Relaxed structures from a DFT study of an O vacancy near the interface of SiO2 on Si(110)

They can include metastable forms and reference structures, such as a clean host or a free molecule. Learned potentials proposed many of the starting structures, and made any amorphous part.

A periodic cell (H6O72Si152), relaxed in r2SCAN:
230
Lattice="10.8886 0 0 0 11.5491 0 -0.1241 0.8352 31.0585" pbc="T T T"
Si 7.984 2.176 0.647
Si 1.603 3.957 0.584
Si 1.427 0.216 0.675
Si 2.893 5.982 0.686
Si 8.004 6.076 0.662
Si 1.545 7.897 0.721
Si 6.683 0.214 0.813
Si 2.922 2.016 0.807
Si 2.777 9.898 0.822
Si 8.167 9.975 0.786
Si 6.71 4.13 0.897
Si 6.786 8.063 0.898
Si 9.572 2.156 2.461
Si 0.084 4.082 2.454
Si 9.582 6.016 2.464
Si 0.119 0.281 2.584
Si 0.046 7.943 2.554
Si 9.625 9.916 2.62
Si 4.132 6.012 2.701
Si 4.094 9.835 2.739
Si 5.423 0.218 2.768
Si 4.125 2.164 2.779
Si 5.447 4.089 2.83
Si 5.478 7.958 2.822
Si 8.246 2.172 4.47
Si 1.351 4.101 4.486
Si 8.263 6.009 4.485
Si 1.357 7.952 4.538
Si 6.887 0.243 4.582
Si 1.334 0.261 4.593
Si 2.697 2.173 4.614
Si 6.901 4.099 4.627
Si 2.707 6.028 4.561
Si 6.911 7.931 4.641
Si 2.698 9.885 4.604
Si 8.247 9.871 4.554
Si 9.555 2.174 6.442
Si 0.022 4.1 6.44
Si 9.566 6.025 6.447
Si 0.02 0.255 6.527
Si 5.475 0.255 6.478
Si 4.107 2.184 6.494
Si 5.479 4.104 6.505
Si 4.106 6.025 6.469
Si 5.476 7.949 6.511
Si 0.022 7.952 6.48
Si 4.106 9.877 6.492
Si 9.56 9.879 6.502
Si 1.387 0.258 8.433
Si 6.815 0.256 8.408
Si 2.749 2.182 8.415
Si 8.175 2.183 8.364
Si 1.386 4.103 8.368
Si 6.818 4.108 8.426
Si 2.746 6.029 8.395
Si 8.176 6.033 8.364
Si 1.391 7.956 8.4
Si 6.813 7.953 8.439
Si 2.75 9.882 8.424
Si 8.172 9.878 8.406
Si 4.092 2.184 10.341
Si 9.535 2.182 10.288
Si 0.005 4.112 10.281
Si 5.45 4.112 10.342
Si 4.091 6.036 10.329
Si 9.537 6.039 10.283
Si 0.016 7.96 10.321
Si 9.541 9.881 10.323
Si 0.008 11.807 10.338
Si 5.451 11.807 10.33
Si 5.452 7.96 10.363
Si 4.093 9.883 10.358
Si 2.702 2.186 12.243
Si 8.164 2.186 12.208
Si 1.353 4.12 12.21
Si 2.718 6.043 12.241
Si 8.171 6.047 12.204
Si 8.182 9.885 12.248
Si 6.815 11.801 12.241
Si 6.812 4.118 12.252
Si 1.358 7.968 12.266
Si 6.809 7.974 12.288
Si 2.72 9.891 12.281
Si 1.35 11.804 12.268
Si 4.085 2.176 14.137
Si 9.533 2.185 14.112
Si -0.016 4.117 14.124
Si 9.518 6.059 14.12
Si 5.424 4.108 14.16
Si 4.094 6.063 14.152
Si -0.004 7.975 14.2
Si 5.426 7.99 14.214
Si 4.052 9.902 14.232
Si 9.509 9.884 14.194
Si -0.012 11.809 14.189
Si 5.434 11.815 14.15
Si 1.466 4.104 15.949
Si 8.207 2.192 16.035
Si 2.718 6.064 16.049
Si 8.072 6.06 15.97
Si 2.776 2.163 16.075
Si 6.795 4.094 16.061
Si 8.077 9.897 16.078
Si 6.782 11.848 16.069
Si 1.326 11.851 16.129
Si 1.317 7.975 16.166
Si 6.695 7.985 16.201
Si 2.681 9.91 16.187
Si 0.151 4.191 17.819
Si 9.502 5.955 17.774
Si 9.62 2.332 17.93
Si 4.119 2.194 18.019
Si 5.462 4.116 18.008
Si 4.019 5.97 17.993
Si 10.69 7.969 18.009
Si 9.405 9.964 17.986
Si -0.063 11.823 18.049
Si 5.463 11.817 18.017
Si 5.25 7.946 18.152
Si 3.987 9.995 18.177
O 8.574 5.549 19.088
H 3.224 2.206 19.218
O 8.602 2.786 19.158
O 0.953 4.333 19.271
O 6.455 11.77 19.343
O 6.366 4.145 19.401
O 3.118 5.863 19.375
O 8.535 10.101 19.4
O 0.823 11.593 19.431
O 6.049 7.708 19.602
O 3.117 10.295 19.576
Si 7.955 4.177 19.685
Si 1.873 5.274 20.209
Si 0.291 7.89 20.287
Si 7.431 10.889 20.272
Si 1.738 10.642 20.36
O 1.046 6.534 20.807
O 1.059 9.239 20.798
H 9.857 7.912 20.943
Si 6.051 8.253 21.107
O 6.598 9.773 21.111
O 8.3 4.226 21.239
O 8.101 11.906 21.348
O 2.377 4.361 21.443
O 4.573 8.271 21.809
O 1.883 11.445 21.764
O 6.922 7.283 22.088
O 4.864 3.97 22.295
Si 3.288 3.636 22.531
O 3.089 2.015 22.557
O 6.611 2.112 22.743
Si 8.679 4.72 22.699
Si 7.671 0.908 22.806
O 9.15 6.277 22.825
Si 1.93 0.968 22.957
O 9.892 3.823 23.24
O 0.596 1.785 23.332
Si 6.043 3.506 23.318
Si 8.04 7.377 23.259
Si 4.432 8.36 23.413
O 8.385 8.978 23.403
O 7.282 4.527 23.515
O 8.969 1.355 23.647
O 6.937 11.262 23.589
O 3.176 9.319 23.802
Si 10.145 2.411 23.972
O 2.895 4.104 24.04
O 4.077 6.908 24.048
O 5.78 8.996 24.048
Si 7.187 9.8 24.183
O 2.183 11.651 24.338
H 0.109 9.426 24.452
O 5.341 3.386 24.777
O 7.698 7.011 24.818
Si 2.377 10.177 24.878
O 0.832 9.349 25.096
Si 3.872 3.818 25.313
O 10.165 2.7 25.57
Si 3.545 6.705 25.575
O 1.927 6.995 25.645
O 7.622 9.987 25.727
O 10.155 7.395 25.767
O 8.989 5.041 25.934
Si 8.714 6.623 26.024
O 3.893 5.232 26.116
O 3.34 2.591 26.187
Si 0.718 7.903 26.163
H 6.753 0.745 26.426
O 4.299 7.831 26.435
O 2.835 9.997 26.391
Si 9.505 3.698 26.682
O 5.284 10.293 26.812
Si 6.776 10.882 26.807
Si 4.108 9.274 27.139
O 1.471 1.097 27.278
O 8.275 2.961 27.439
O 8.132 7.116 27.429
Si 2.713 2.111 27.589
O 0.953 8.382 27.659
O 10.597 4.202 27.763
O 9.724 11.834 27.966
O 2.148 3.431 28.349
O 7.386 10.656 28.277
Si 0.36 12.223 28.405
O 3.838 1.373 28.494
O 7.275 5.018 28.64
O 9.651 9.322 28.597
O 3.918 8.985 28.699
O 5.97 2.807 28.815
Si 7.459 3.431 28.774
Si 7.418 6.603 28.796
Si 8.883 10.73 28.841
Si 0.64 3.582 28.947
O 5.936 7.252 28.868
Si 0.347 9.259 28.917
O 0.933 10.782 28.944
O 0.132 2.06 29.227
Si 4.834 1.983 29.639
Si 4.794 8.039 29.713
O 8.329 3.044 30.089
O 8.327 6.953 30.093
O 0.614 4.576 30.21
O 0.64 8.546 30.306
O 3.792 7.001 30.432
O 8.884 11.02 30.417
O 5.616 0.858 30.498
O 3.95 2.884 30.641
O 5.544 9.021 30.734
H 3.551 10.74 30.699
H 5.621 4.986 30.82

A periodic cell (H6O72Si152, charge +1, net moment 1 μB), relaxed in HSE06:
230
Lattice="10.8886 0 0 0 11.5491 0 -0.1241 0.8352 31.0585" pbc="T T T"
Si 7.966 2.186 0.646
Si 1.582 3.999 0.608
Si 2.893 5.998 0.691
Si 7.999 6.09 0.664
Si 1.497 7.878 0.715
Si 6.662 0.232 0.833
Si 2.971 2.125 0.842
Si 2.787 9.836 0.802
Si 8.133 9.983 0.79
Si 6.703 4.145 0.894
Si 6.761 8.066 0.895
Si 1.591 0.247 0.973
Si 9.531 2.193 2.474
Si 0.067 4.097 2.477
Si 9.559 6.024 2.475
Si 0.029 7.943 2.57
Si 9.576 9.893 2.634
Si 0.018 0.287 2.664
Si 4.115 6.027 2.712
Si 5.412 0.228 2.787
Si 4.139 2.186 2.831
Si 5.452 4.117 2.835
Si 5.462 7.969 2.821
Si 4.076 9.851 2.753
Si 8.219 2.186 4.486
Si 1.333 4.116 4.503
Si 8.243 6.024 4.492
Si 1.338 7.955 4.55
Si 1.33 0.27 4.617
Si 6.87 0.251 4.601
Si 2.678 2.192 4.634
Si 6.883 4.115 4.644
Si 2.695 6.037 4.572
Si 2.677 9.886 4.612
Si 8.221 9.874 4.576
Si 6.882 7.941 4.651
Si 9.538 2.185 6.448
Si 0.003 4.111 6.45
Si -0.002 0.263 6.536
Si 5.458 0.262 6.49
Si 4.095 2.191 6.508
Si 5.461 4.114 6.516
Si 4.089 6.033 6.479
Si 9.547 6.036 6.453
Si 0.006 7.958 6.489
Si 5.456 7.955 6.521
Si 4.091 9.884 6.497
Si 9.545 9.883 6.511
Si 1.378 0.263 8.433
Si 6.803 0.263 8.413
Si 2.734 2.189 8.421
Si 8.159 2.19 8.367
Si 1.373 4.111 8.372
Si 6.805 4.115 8.43
Si 2.732 6.036 8.4
Si 8.161 6.041 8.368
Si 1.379 7.961 8.404
Si 6.8 7.96 8.443
Si 2.737 9.887 8.425
Si 8.157 9.884 8.412
Si 4.083 2.189 10.339
Si 9.526 2.188 10.284
Si -0.007 4.117 10.281
Si 5.438 4.117 10.341
Si 4.082 6.041 10.327
Si 9.527 6.045 10.279
Si 0.005 7.965 10.32
Si 9.531 9.884 10.32
Si -0.005 11.812 10.332
Si 5.439 11.812 10.33
Si 5.44 7.964 10.364
Si 4.084 9.887 10.354
Si 2.693 2.189 12.234
Si 8.155 2.188 12.199
Si 1.347 4.123 12.204
Si 6.806 4.12 12.244
Si 2.71 6.045 12.235
Si 8.162 6.048 12.196
Si 8.173 9.886 12.241
Si 6.809 11.802 12.234
Si 1.353 7.97 12.258
Si 6.804 7.975 12.283
Si 2.712 9.892 12.273
Si 1.346 11.806 12.254
Si 4.083 2.175 14.12
Si 9.532 2.184 14.094
Si -0.02 4.117 14.113
Si 5.418 4.108 14.145
Si 4.092 6.063 14.139
Si 9.515 6.058 14.104
Si 5.428 11.813 14.139
Si -0.008 7.973 14.186
Si 5.422 7.989 14.205
Si 4.049 9.899 14.219
Si 9.507 9.882 14.178
Si -0.017 11.807 14.171
Si 1.472 4.1 15.929
Si 8.069 6.057 15.948
Si 8.208 2.188 16.012
Si 6.8 4.089 16.035
Si 2.719 6.062 16.034
Si 6.785 11.844 16.05
Si 2.777 2.159 16.054
Si 1.313 7.968 16.149
Si 8.074 9.893 16.056
Si 1.329 11.846 16.102
Si 6.695 7.981 16.189
Si 2.675 9.902 16.166
Si 9.504 5.946 17.749
Si 0.159 4.189 17.8
Si 9.63 2.328 17.9
Si 4.127 2.185 17.99
Si 5.471 4.103 17.98
Si 4.029 5.956 17.973
Si 10.684 7.962 17.987
Si 9.409 9.962 17.959
Si -0.058 11.82 18.02
Si 5.46 11.802 17.992
Si 5.251 7.936 18.145
Si 3.982 9.985 18.154
O 8.614 2.775 19.127
O 8.575 5.533 19.054
H 3.232 2.201 19.186
O 0.958 4.332 19.249
O 6.438 11.737 19.322
O 6.378 4.124 19.367
O 3.133 5.832 19.351
O 8.54 10.107 19.367
O 0.827 11.593 19.399
O 3.114 10.295 19.547
O 6.044 7.698 19.596
Si 7.964 4.161 19.653
Si 1.884 5.265 20.186
Si 7.431 10.875 20.245
Si 0.302 7.883 20.263
Si 1.736 10.642 20.33
O 1.073 6.537 20.772
O 1.06 9.239 20.76
H 9.875 7.894 20.931
Si 6.072 8.236 21.1
O 6.629 9.748 21.095
O 8.317 4.212 21.206
O 8.088 11.9 21.318
O 2.379 4.358 21.428
O 1.869 11.44 21.739
O 4.6 8.264 21.811
O 6.937 7.274 22.095
O 4.86 3.938 22.277
O 3.064 2.008 22.539
Si 3.283 3.624 22.512
O 6.604 2.083 22.74
Si 8.681 4.696 22.668
Si 7.663 0.88 22.779
O 9.155 6.249 22.811
Si 1.917 0.953 22.936
O 9.876 3.792 23.235
O 0.584 1.757 23.337
Si 6.044 3.484 23.293
Si 8.053 7.345 23.268
Si 4.453 8.35 23.408
O 8.4 8.942 23.434
O 7.281 4.505 23.477
O 8.962 1.318 23.621
O 6.942 11.226 23.559
O 3.206 9.319 23.79
Si 10.124 2.378 23.956
O 2.907 4.094 24.025
O 4.074 6.909 24.047
O 5.799 8.966 24.065
Si 7.199 9.782 24.182
O 2.188 11.636 24.316
H 0.144 9.409 24.441
O 5.354 3.384 24.76
O 7.742 6.956 24.83
Si 2.404 10.171 24.86
O 0.861 9.336 25.088
Si 3.891 3.821 25.288
O 10.12 2.652 25.56
Si 3.562 6.703 25.575
O 1.949 6.997 25.684
O 7.622 10.009 25.725
O 10.18 7.389 25.794
O 9.068 5.027 26.021
Si 8.751 6.601 26.047
O 3.909 5.228 26.101
O 3.368 2.602 26.183
Si 0.738 7.914 26.169
H 6.676 0.764 26.336
O 4.328 7.822 26.433
O 2.875 9.995 26.372
Si 9.489 3.622 26.7
Si 6.777 10.925 26.781
O 5.317 10.275 26.885
Si 4.128 9.259 27.136
O 1.492 1.138 27.307
O 8.211 2.941 27.429
O 8.148 7.108 27.442
Si 2.742 2.153 27.584
O 0.95 8.422 27.661
O 10.568 3.966 27.85
O 9.804 11.965 28.079
O 7.441 10.822 28.243
O 2.181 3.479 28.337
O 3.837 1.409 28.517
Si 0.462 12.233 28.48
O 9.668 9.428 28.575
O 7.313 5.018 28.687
O 3.907 8.951 28.692
Si 7.458 3.43 28.787
Si 7.434 6.605 28.806
O 5.962 2.84 28.858
O 5.945 7.235 28.886
Si 0.349 9.284 28.919
Si 8.912 10.834 28.856
Si 0.704 3.527 29.014
O 0.989 10.787 29.016
O 0.424 1.973 29.482
Si 4.826 2.015 29.659
Si 4.789 8.019 29.706
O 8.332 3.015 30.097
O 8.33 6.978 30.107
O 0.634 4.573 30.229
O 0.594 8.546 30.306
O 3.785 6.992 30.44
O 8.877 11.047 30.446
O 5.574 0.888 30.538
O 3.936 2.928 30.65
O 5.519 9.009 30.735
H 3.531 10.767 30.666
H 5.605 5.005 30.828

A periodic cell (H12O145Si304, charge +1, net moment 1 μB), relaxed in HSE06:
461
Lattice="10.8886 11.5491 0 -10.8886 11.5491 0 -0.1241 0.8352 31.0585" pbc="T T T"
Si 1.555 3.999 0.599
Si 1.551 11.837 0.648
Si 7.962 13.744 0.647
Si 1.546 15.637 0.564
Si 2.863 5.992 0.694
Si -2.913 6.104 0.652
Si 1.46 7.866 0.67
Si 2.761 9.835 0.739
Si -2.956 13.709 0.651
Si -2.91 17.625 0.657
Si 2.888 17.598 0.688
Si 1.475 19.461 0.731
Si -8.126 9.86 0.807
Si -2.808 9.934 0.822
Si 8.107 9.981 0.773
Si -4.255 11.758 0.844
Si 6.649 11.794 0.835
Si -7.949 13.676 0.849
Si 2.94 13.746 0.78
Si -4.192 8.048 0.894
Si 6.743 8.055 0.868
Si -4.207 15.68 0.885
Si 6.695 15.704 0.875
Si -9.334 11.808 0.968
Si -1.364 13.742 2.445
Si -1.378 2.201 2.48
Si 0.042 4.106 2.469
Si -1.352 6.035 2.462
Si 0.012 7.95 2.547
Si 0.038 11.842 2.505
Si 0.048 15.66 2.454
Si -1.351 17.581 2.468
Si -1.321 9.904 2.623
Si 0.006 19.502 2.58
Si -1.344 21.445 2.627
Si -0.012 0.29 2.663
Si 4.09 6.031 2.707
Si 4.035 9.87 2.715
Si 4.09 17.584 2.712
Si -5.469 7.972 2.825
Si 5.424 7.984 2.785
Si -6.844 9.859 2.761
Si -5.503 11.776 2.795
Si 5.373 11.8 2.771
Si -6.773 13.736 2.832
Si 4.08 13.752 2.801
Si -5.46 15.668 2.825
Si 5.421 15.669 2.805
Si 1.312 4.121 4.494
Si -2.672 6.029 4.477
Si 1.319 7.959 4.529
Si 1.317 11.824 4.515
Si -2.679 13.738 4.461
Si 8.191 13.742 4.482
Si 1.305 15.67 4.487
Si -2.676 17.586 4.477
Si 2.675 6.041 4.567
Si -4.021 7.954 4.633
Si 6.843 7.955 4.624
Si -8.24 9.89 4.616
Si -2.675 9.888 4.566
Si 2.659 9.89 4.588
Si 8.187 9.886 4.565
Si -9.585 11.824 4.613
Si -4.032 11.807 4.596
Si 6.834 11.811 4.589
Si -8.235 13.744 4.632
Si 2.655 13.751 4.623
Si -4.021 15.668 4.627
Si 6.851 15.669 4.622
Si 2.668 17.589 4.566
Si 1.312 19.508 4.556
Si -1.375 2.191 6.443
Si -0.018 4.115 6.441
Si -1.365 6.039 6.439
Si -1.368 13.738 6.425
Si -0.022 15.669 6.434
Si -1.371 17.594 6.441
Si -0.027 0.268 6.532
Si 4.073 6.035 6.47
Si -5.446 7.963 6.507
Si -0.012 7.96 6.471
Si 5.434 7.961 6.506
Si -6.815 9.89 6.492
Si -1.357 9.888 6.498
Si 4.07 9.891 6.479
Si -5.447 11.817 6.483
Si -0.014 11.817 6.459
Si 5.436 11.818 6.485
Si -6.813 13.745 6.502
Si 4.073 13.746 6.497
Si -5.441 15.665 6.503
Si 5.44 15.67 6.501
Si 4.071 17.59 6.468
Si -0.021 19.513 6.49
Si -1.372 21.438 6.501
Si -2.742 13.74 8.35
Si 1.354 4.115 8.364
Si -2.744 6.045 8.359
Si 2.716 6.038 8.39
Si -4.104 7.966 8.43
Si 1.362 7.964 8.387
Si 6.78 7.966 8.43
Si -8.169 9.891 8.42
Si -2.744 9.89 8.399
Si 2.718 9.891 8.407
Si 8.138 9.889 8.405
Si -9.53 11.816 8.427
Si -4.101 11.816 8.404
Si 1.359 11.817 8.378
Si 6.784 11.817 8.407
Si -8.173 13.742 8.415
Si 2.713 13.744 8.406
Si 8.141 13.744 8.364
Si -4.098 15.666 8.419
Si 1.353 15.668 8.356
Si 6.786 15.67 8.417
Si -2.748 17.594 8.361
Si 2.715 17.592 8.39
Si 1.359 19.517 8.399
Si -1.378 2.192 10.282
Si -0.022 4.121 10.277
Si -1.377 6.049 10.273
Si 4.068 6.043 10.316
Si -0.009 7.968 10.308
Si -6.82 9.891 10.348
Si -1.371 9.889 10.306
Si 4.067 9.892 10.34
Si -10.908 11.816 10.329
Si -5.464 11.815 10.322
Si -0.016 11.815 10.294
Si 5.423 11.817 10.324
Si -6.822 13.742 10.333
Si -1.375 13.741 10.266
Si 4.065 13.743 10.326
Si -5.464 15.667 10.332
Si -0.021 15.671 10.27
Si 5.422 15.67 10.329
Si -1.377 17.599 10.272
Si 4.067 17.596 10.317
Si -0.011 19.518 10.318
Si -1.373 21.439 10.314
Si -5.461 7.969 10.353
Si 5.424 7.969 10.354
Si 1.333 4.127 12.201
Si 2.699 6.048 12.225
Si -2.739 6.051 12.193
Si 1.341 7.973 12.246
Si -2.727 9.89 12.228
Si 8.161 9.891 12.236
Si -4.093 11.806 12.225
Si 1.334 11.808 12.226
Si 6.795 11.806 12.231
Si -8.209 13.742 12.23
Si -2.744 13.739 12.182
Si 2.681 13.74 12.225
Si 8.143 13.741 12.199
Si -4.094 15.672 12.236
Si 1.336 15.676 12.195
Si 6.792 15.673 12.233
Si -2.74 17.601 12.191
Si 2.699 17.598 12.228
Si -4.097 7.979 12.273
Si 6.791 7.979 12.274
Si -8.189 9.894 12.269
Si 2.702 9.895 12.263
Si -9.555 11.81 12.251
Si 1.34 19.522 12.255
Si -1.366 2.187 14.097
Si -0.029 4.121 14.115
Si -1.386 6.06 14.105
Si 4.085 6.067 14.126
Si -5.474 11.817 14.129
Si -0.026 11.81 14.149
Si 5.423 11.816 14.141
Si -6.818 13.73 14.116
Si -1.365 13.737 14.075
Si 4.073 13.726 14.112
Si -5.479 15.66 14.141
Si -0.029 15.67 14.106
Si 5.407 15.659 14.135
Si -1.385 17.609 14.101
Si 4.08 17.614 14.133
Si -5.477 7.991 14.198
Si -0.018 7.974 14.176
Si 5.417 7.991 14.201
Si -6.852 9.9 14.214
Si -1.391 9.884 14.163
Si 4.042 9.9 14.211
Si -0.019 19.523 14.185
Si -1.39 21.435 14.172
Si -0.025 23.361 14.17
Si 1.463 4.105 15.935
Si 1.461 15.65 15.927
Si -2.828 6.055 15.956
Si 2.717 6.065 16.021
Si -2.829 9.898 16.036
Si -4.11 11.851 16.032
Si -2.689 13.745 15.992
Si 2.77 13.71 16.046
Si 8.207 13.74 16.024
Si -4.102 15.643 16.039
Si 6.792 15.635 16.024
Si -2.82 17.604 15.955
Si 2.707 17.613 16.028
Si 1.304 7.967 16.138
Si 8.076 9.896 16.055
Si -9.568 11.85 16.103
Si 1.326 11.845 16.082
Si 6.783 11.844 16.053
Si -8.119 13.713 16.053
Si -4.204 7.98 16.184
Si 6.699 7.984 16.186
Si -8.228 9.902 16.161
Si 2.67 9.899 16.158
Si 1.297 19.516 16.15
Si 0.161 4.196 17.818
Si -1.396 5.942 17.763
Si 0.16 15.737 17.81
Si -1.386 17.493 17.762
Si -1.257 2.331 17.921
Si -1.489 9.968 17.933
Si -1.264 13.877 17.878
Si 4.029 5.975 17.96
Si -0.225 7.969 17.966
Si -5.433 11.802 17.973
Si -0.063 11.824 17.999
Si 5.453 11.795 17.997
Si -6.767 13.733 17.989
Si 4.123 13.73 17.983
Si 5.465 15.65 17.966
Si -5.428 15.656 17.994
Si 4.022 17.502 17.965
Si -0.206 19.507 18.003
Si -1.477 21.509 17.962
Si -0.055 23.368 18.034
Si -5.65 7.937 18.141
Si -6.912 9.99 18.142
Si 5.268 7.938 18.151
Si 3.977 9.977 18.151
O -2.306 5.526 19.081
O -2.303 14.306 19.088
O 8.619 14.327 19.149
O -2.316 17.066 19.062
H -7.665 13.738 19.181
H 3.225 13.75 19.175
O 0.971 4.353 19.26
O 3.096 5.914 19.314
O -2.355 10.102 19.34
O -4.456 11.725 19.299
O 6.422 11.717 19.33
O 6.374 15.672 19.347
O 0.967 15.864 19.256
O 3.137 17.362 19.345
O 8.532 10.107 19.359
O -10.052 11.59 19.399
O 0.831 11.616 19.374
O -4.516 15.676 19.379
O -7.756 10.324 19.533
O 3.096 10.281 19.535
O -4.862 7.693 19.586
O 6.063 7.684 19.596
Si -2.936 4.159 19.676
Si -2.925 15.69 19.655
Si 1.874 5.332 20.179
Si 0.25 7.921 20.246
Si -3.465 10.862 20.226
Si 1.897 16.797 20.197
Si -9.128 10.655 20.345
Si 1.724 10.657 20.316
Si 7.427 10.864 20.254
Si 0.327 19.433 20.281
O 1.009 9.274 20.744
O 1.106 20.782 20.732
O 1.025 6.582 20.751
O 1.084 18.071 20.77
H -1.068 7.927 20.907
H -0.986 19.458 20.948
Si -4.843 8.229 21.098
Si 6.104 8.204 21.113
O -4.259 9.734 21.071
O 6.646 9.723 21.099
O -2.642 4.201 21.238
O -2.527 15.694 21.198
O -2.804 11.893 21.286
O 8.076 11.896 21.317
O 2.418 4.511 21.446
O 2.407 15.89 21.432
O 1.879 11.449 21.721
O -8.984 11.454 21.735
O 4.625 8.237 21.807
O -6.312 8.276 21.789
O -3.974 7.252 22.072
O -3.923 18.788 22.107
O -7.833 13.645 22.325
O 4.873 15.447 22.329
O -5.998 15.55 22.27
Si -7.581 15.23 22.47
Si 3.288 15.164 22.548
O 3.054 13.548 22.582
Si -2.224 4.645 22.705
Si -3.243 12.421 22.747
O -4.296 13.63 22.687
Si -2.174 16.21 22.657
O -1.778 6.209 22.835
Si 7.692 12.395 22.804
O 6.594 13.567 22.802
O -1.695 17.761 22.751
Si -8.853 12.54 22.917
Si 1.912 12.479 22.949
O -0.986 3.753 23.201
Si -2.879 7.32 23.264
Si -4.829 15.031 23.271
O -0.99 15.318 23.266
Si -2.776 18.851 23.27
O 0.671 1.733 23.387
Si 4.479 8.315 23.407
Si -6.495 8.387 23.393
O -2.517 8.914 23.43
O 0.57 13.26 23.351
Si 6.035 14.965 23.363
O -2.477 20.447 23.432
O -3.956 11.216 23.522
O -3.576 16.032 23.462
O -3.596 4.415 23.555
O 6.995 11.18 23.583
O -1.948 12.856 23.589
O 9.009 12.851 23.595
O -7.729 9.331 23.768
O 3.218 9.272 23.792
Si -0.704 2.343 23.944
O 2.928 4.039 24.014
O 4.101 6.862 24.021
O -5.114 8.973 24.027
Si -0.776 13.887 23.968
O 2.895 15.65 24.048
O 4.064 18.473 24.018
O 5.817 8.928 24.07
Si 7.232 9.73 24.198
Si -3.718 9.775 24.163
O -8.254 11.818 24.24
O 2.168 11.579 24.311
H 0.114 9.381 24.458
O -5.51 14.9 24.738
H 0.372 20.779 24.656
O 0.765 21.65 24.694
O -3.213 6.931 24.823
Si -8.524 10.314 24.777
O 5.301 14.851 24.812
O -3.01 18.431 24.835
Si 2.394 10.113 24.853
O 0.855 9.265 25.072
Si -6.973 15.323 25.276
Si 3.861 15.392 25.331
O -0.754 2.653 25.545
Si 3.561 6.649 25.536
O 1.938 6.912 25.592
O -0.797 14.103 25.577
Si 3.588 18.298 25.56
O -0.742 7.332 25.7
O -3.284 10.014 25.701
O 1.995 18.574 25.721
O 7.605 9.937 25.754
O -1.862 5.005 26.004
Si -2.18 6.578 26.017
O -0.592 18.756 26.008
O 3.929 5.188 26.08
Si 0.717 7.8 26.098
O -1.822 16.461 26.121
O 3.977 16.819 26.088
Si -2.065 18.057 26.1
O -7.48 14.128 26.203
O -7.987 10.076 26.291
H -4.217 12.324 26.284
H 6.655 12.25 26.329
O 3.224 14.259 26.275
O 4.291 7.782 26.408
O -6.511 7.877 26.39
O 2.848 9.949 26.371
Si -1.39 3.615 26.68
Si -4.102 10.949 26.765
Si 6.763 10.867 26.79
Si -1.429 15.027 26.754
Si 0.814 18.689 26.817
O 5.295 10.226 26.909
O -5.544 10.299 26.959
Si 4.102 9.21 27.129
Si -6.793 9.316 27.074
O -9.426 12.704 27.288
O -2.738 7.112 27.423
O -2.745 14.371 27.439
O 8.24 14.479 27.441
O -2.784 18.587 27.44
O 0.902 8.192 27.628
O 1.418 12.852 27.607
Si -8.157 13.685 27.578
Si 2.664 13.871 27.73
O 1.027 20.006 27.725
O -0.309 3.994 27.822
O 0.895 17.436 27.81
O -0.38 15.207 27.969
O 9.779 11.969 28.081
O -3.365 10.912 28.199
O 2.184 3.477 28.325
O 7.427 10.79 28.253
O -0.971 12.011 28.366
O -1.201 9.423 28.503
Si -10.448 12.24 28.462
O -7.101 12.925 28.546
O 2.184 15.224 28.476
O -7.008 8.958 28.64
O 3.799 13.105 28.592
Si 0.81 16.065 28.633
O -1.213 20.973 28.586
O -3.531 5.032 28.692
O 3.878 8.876 28.68
O -3.552 16.495 28.719
Si -3.462 6.624 28.79
Si 0.352 9.139 28.841
O 1.145 10.55 28.825
Si 8.907 10.819 28.848
Si 0.596 12.081 28.759
Si -3.461 14.901 28.796
Si 7.501 14.993 28.792
Si -3.477 18.088 28.804
O -4.961 7.225 28.871
Si -1.939 10.818 28.895
O -4.978 14.367 28.872
O 6.003 14.415 28.873
O -4.98 18.689 28.887
Si 0.366 20.852 28.924
Si 0.704 3.533 28.99
O 0.977 22.369 29.043
O 0.406 1.988 29.463
Si -6.127 8.042 29.653
Si 4.773 7.961 29.692
Si -6.105 13.537 29.672
Si 4.848 13.652 29.694
O -2.581 7.022 30.098
O -2.602 14.473 30.111
O 8.362 14.58 30.113
O -2.588 18.5 30.103
O 0.63 4.578 30.212
O 0.738 12.788 30.199
O 0.57 16.378 30.197
O 0.539 8.469 30.28
O 8.854 11.053 30.441
O 3.762 18.576 30.424
O 0.545 20.15 30.353
O 3.769 6.958 30.457
O -2.045 10.873 30.493
H 3.564 10.695 30.643
O -5.348 12.418 30.556
O 5.543 12.475 30.552
O -5.388 9.017 30.7
O 5.519 8.972 30.693
H -7.378 10.779 30.674
O -6.981 14.462 30.666
O 4.022 14.61 30.698
H -5.31 16.542 30.825
H 5.614 16.583 30.799
